Calculated properties

Crystal  System  Functional  Remark  Result
hexafluorobutadiene adsorbed on a free monolayer of WSe2  0.66 intact molecules per nm²  rev-vdW-DF2//r2SCAN+rVV10  not checked against measurements  adsorption energy (negative if bound) -0.33 eV
HCl adsorbed on hydroxylated bixbyite In2O3(111), with 3.4 bridging OH per nm²  coverage 0.56 per nm², intact  ωB97M-V//r2SCAN+rVV10  not checked against measurements; at best metastable, as a reacted form is lower in r2SCAN+rVV10  adsorption energy (negative if bound) -0.25 eV
HBr(ads) on Si-terminated WSi2(112), tetragonal phase  -  optB88-vdW//rev-vdW-DF2  the same calculation in rev-vdW-DF2 missed its lab check  adsorption energy E_ads (negative = bound) -0.34 eV
MoO2Br2 adsorbed on Mo(110) with an Br precoverage of 3.6 nm⁻²  surface cell area 1.12 nm²  r2SCAN+rVV10//rev-vdW-DF2  the same calculation in rev-vdW-DF2 missed its lab check on clean surfaces; the layer rearranges into a higher form than its reference, and a lower one may exist; it may split as it lands  adsorption energy E_ads (negative = bound) -5.49 eV; E_ads − E_ads(clean surface), positive if weaker 0.55 eV
HCHO adsorbed on the Cu (111) facet  -  rev-vdW-DF2  this method missed its lab check  adsorption energy E_ads (negative = bound) -0.29 eV; reaction energy to form it from the gases CH4, H2O and H2 2.04 eV
atomic F adsorbed on bare Al(111)  coverage 0.91 per nm²  vdW-DF2  the same calculation in r2SCAN+rVV10 missed its lab check  adsorption energy (negative if bound) -5.35 eV; energy of adsorption from half an isolated F2 molecule -4.43 eV
Si2Cl6/amorphous SiO2 adsorption system, dried surface with strained, exposed silicon and 1.4 free OH per nm²  0.69 intact molecules per nm²  RPBE-D3//r2SCAN+rVV10  the same calculation in r2SCAN+rVV10 missed its lab check; one small patch, and a learned potential made the glass; the surface is metastable, as it has a lower form; at best metastable, as a reacted form is lower in r2SCAN+rVV10  adsorption energy (negative if bound) -0.67 eV
HfCp(NMe2)3 adsorbed on hydroxylated rutile SnO2(110), with 4.7 terminal OH and 4.7 bridging OH per nm²  0.78 intact molecules per nm²  r2SCAN+rVV10  not checked against measurements; the gap nearly closes, so it's sensitive to the cell and method; depends on the slab's thickness; at best metastable, as a reacted form is lower in r2SCAN+rVV10  adsorption energy (negative if bound) -0.95 eV
CO2 adsorbate on a bare m-HfO2(-111) slab  0.76 intact molecules per nm²  ωB97M-V//r2SCAN+rVV10  -  adsorption energy (negative if bound) -1.52 eV
F atom adsorbed on the clean Nb(110) surface  surface concentration 0.81E14 cm-2  vdW-DF2  the same calculation in r2SCAN+rVV10 missed its lab check  adsorption energy (negative if bound) -5.68 eV; energy of adsorption from half an isolated F2 molecule -4.76 eV
SiH3OC(CH3)(CHC(CH3)(O)) adsorbate on the Si-terminated PtSi(011) slab (bulk lattice constants b < a < c)  -  RPBE//rev-vdW-DF2  the same calculation in rev-vdW-DF2 missed its lab check; a lower, chelated state may have been missed  adsorption energy E_ads (negative = bound) -1.07 eV; ΔE_form (ref. CH4(g), H2O(g), SiH4(g), H2(g)) 5.14 eV
SiO adsorbed on Si-terminated Mo3Si(110)  -  rev-vdW-DF2  this method missed its lab check  adsorption energy E_ads (negative = bound) -2.70 eV; reaction energy to form it from the gases H2O, SiH4 and H2 -1.39 eV
NH3 adsorbed on Ge(100)-(2×1), with one SH and one H on each dimer, and every SH on the same side of the row  coverage 0.78 per nm², intact  RPBE-D3//r2SCAN+rVV10  not checked against measurements  adsorption energy (negative if bound) -0.41 eV
Al(NEt2)3 adsorbed on hydroxylated α-Al2O3(0001), with 15.3 bridging OH per nm²  0.73 intact molecules per nm²  HSE06-D3//r2SCAN+rVV10  not checked against measurements; counts from the monomer, though the vapour can be largely dimers; a bond of the surface opens  adsorption energy (negative if bound) -1.87 eV
acetylacetone (enol) adsorbed on hydroxylated bixbyite Y2O3(111), with 3.1 bridging OH per nm²  0.52 intact molecules per nm²  HSE06-D3//r2SCAN+rVV10  not checked against measurements; at best metastable, as a reacted form is lower in r2SCAN+rVV10  adsorption energy (negative if bound) -1.72 eV
Hf(OMe)4 adsorbed on 4H-SiC(0001), with one OH on each top Si atom  1.02 intact molecules per nm²  r2SCAN+rVV10  not checked against measurements; an idealized termination; counts from the monomer, though the vapour can be largely dimers  adsorption energy (negative if bound) -1.88 eV
EtSH adsorbed on Ru(0001), with a quarter layer of O in hcp hollows (2×2)  0.99 intact molecules per nm²  r2SCAN+rVV10 in VASP  not checked against measurements  adsorption energy (negative if bound) -1.71 eV
HfCl4 on a GaN(10-10) slab terminated by one NH2 per top Ga atom and one H per top N atom  1.01 intact molecules per nm²  ωB97M-V//r2SCAN+rVV10  not checked against measurements  adsorption energy (negative if bound) -2.62 eV
Al(dmap)(CH3)2 adsorbed on Al-terminated θ-CuAl2(001)  dmap: 1-dimethylamino-2-propoxide  RPBE//rev-vdW-DF2  the same calculation in rev-vdW-DF2 missed its lab check  adsorption energy E_ads (negative = bound) -0.19 eV; E_f [Al(s)/CH4(g)/H2O(g)/NH3(g)/H2(g) references] 5.62 eV
tBuCOOH adsorbed on bare α-MoO3(010)  0.77 intact molecules per nm²  RPBE-D3//r2SCAN+rVV10  -  adsorption energy (negative if bound) -0.41 eV
GaCl3 adsorbed on hydroxylated monoclinic ZrO2(-111) with 4.5 × 10¹⁴ bridging OH per cm²  0.75 intact molecules per nm²  ωB97M-V//r2SCAN+rVV10  not checked against measurements; counts from the monomer, though the vapour can be largely dimers; a bond of the surface opens  adsorption energy (negative if bound) -2.97 eV
Zr(NMe2)4 adsorbed on bare NiSi(010), in the setting Pnma, whose b is the shortest axis  0.44 intact molecules per nm²  rev-vdW-DF2  not checked against measurements; partly dissociated, with a bond stretched by over 18%; the thin slab distorts; the surface is metastable, as it has a lower form  adsorption energy (negative if bound) -3.33 eV
pyridine adsorbed on hydroxylated wurtzite ZnO(0001), with 5.6 bridging OH per nm²  0.92 intact molecules per nm²  r2SCAN+rVV10  not checked against measurements; the slab has an unscreened polarization field; a bond of the surface opens  adsorption energy (negative if bound) -0.87 eV
XeF2 adsorbed on amorphous Si3N4 (NH2: 4.3 nm⁻², NH: 4.3 nm⁻²)  0.86 intact molecules per nm²  RPBE-D3//r2SCAN+rVV10  not checked against measurements; one small patch, and a learned potential made the glass; the surface is metastable, as it has a lower form; at best metastable, as a reacted form is lower in r2SCAN+rVV10  adsorption energy (negative if bound) -0.44 eV
Al(CH3)3 on F-capped Si(111) (one F per top Si)  0.87 intact molecules per nm²  CCSD(T)-corrected RPA+rSE//r2SCAN+rVV10  not checked against measurements; an idealized termination; counts from the monomer, though the vapour can be largely dimers  adsorption energy (negative if bound) -0.35 eV
clean c-TaN(100) substrate, distorted, after B2H6 adsorption  0.65 intact molecules per nm²  r2SCAN+rVV10  this method missed its lab check; the thin slab distorts; the surface is metastable, as it has a lower form; at best metastable, as a reacted form is lower in r2SCAN+rVV10  adsorption energy (negative if bound) -0.67 eV
TiI4 adsorbed at the hydroxylated (001) surface of anatase TiO2, with a terminal OH density of 4.7 nm⁻²  0.78 intact molecules per nm²  ωB97M-V//r2SCAN+rVV10  not checked against measurements; the real surface's reconstruction is left out  adsorption energy (negative if bound) -1.02 eV
N2 adsorbate on the Al/Sc-terminated Al3Sc(111) facet  -  RPBE//rev-vdW-DF2  the same calculation in rev-vdW-DF2 missed its lab check  adsorption energy E_ads (negative = bound) 0.44 eV; E_f (vs. NH3(g), H2(g)) 2.05 eV
cyclo[CH2CH2CH2CH2CH2]* on Si-terminated TaSi2(10-12)  -  optB88-vdW//rev-vdW-DF2  the same calculation in rev-vdW-DF2 missed its lab check  adsorption energy E_ads (negative = bound) -0.53 eV; E_f (vs. CH4(g), H2(g)) 2.95 eV
TiCpCl3 adsorbed on Al-terminated γ-TiAl(110)  -  optB88-vdW//rev-vdW-DF2  the same calculation in rev-vdW-DF2 missed its lab check  adsorption energy E_ads (negative = bound) -1.08 eV; formation energy w.r.t. Ti(s) + CH4(g) + HCl(g) + H2(g) -0.18 eV
ClF3 on H-terminated Si0.5Ge0.5(100)-(2×1), with one H per dimer atom  0.82 intact molecules per nm²  rev-vdW-DF2//r2SCAN+rVV10  not checked against measurements; one random arrangement of the alloy; at best metastable, as a reacted form is lower in r2SCAN+rVV10  adsorption energy (negative if bound) -0.66 eV
CH3CHCH2 adsorbed on the Ni (111) facet  -  rev-vdW-DF2  this method missed its lab check  adsorption energy E_ads (negative = bound) -1.11 eV; E_f (vs. CH4(g), H2(g)) 1.72 eV